r²SCAN gives P trapped at a vacancy in cubic Rh (Fm-3m) (equilibrium vacancies, 1 bar PH3 + 1 bar H2, compound formation excluded) (remark: not checked against measurements; it has a very soft mode at the vacancy, so its vibrations are rough; beyond the dilute limit, so only a formal value) a log₁₀ c_eq (dissolved P atoms per host atom, T = 100 °C) of 8.4, a log₁₀ c_eq (dissolved P atoms per host atom, T = 400 °C) of 6.0 and a log₁₀ c_eq (dissolved P atoms per host atom, T = 800 °C) of 5.1.

PBEsol on rescaled r²SCAN geometries gives the P interstitial (P_i) in tetragonal AlTi (P4/mmm) (P2 partial pressure of 1 bar, provided no compound precipitates) (remark: not checked against measurements; run without spin, though r2SCAN would give the crystal moments; beyond the dilute limit, so only a formal value) a log₁₀ c_eq (dissolved P atoms per host atom, T = 100 °C) of 0.2.

r²SCAN gives P trapped at a vacancy in cubic W (Im-3m) (vacancies in thermal equilibrium, P2 partial pressure of 1 bar, neglecting compound formation) (remark: not checked against measurements) a log₁₀ c_eq (dissolved P atoms per host atom, T = 100 °C) of -10.5, a log₁₀ c_eq (dissolved P atoms per host atom, T = 400 °C) of -7.4 and a log₁₀ c_eq (dissolved P atoms per host atom, T = 800 °C) of -6.0.

RPBE on rescaled r²SCAN geometries predicts that the P interstitial (P_i) in cubic ScAl3 (Pm-3m) (P2 partial pressure of 1 bar, provided no compound precipitates) (remark: not checked against measurements) has a log₁₀ c_eq (dissolved P atoms per host atom, T = 100 °C) of -20.4, a log₁₀ c_eq (dissolved P atoms per host atom, T = 400 °C) of -13.2 and a log₁₀ c_eq (dissolved P atoms per host atom, T = 800 °C) of -9.9.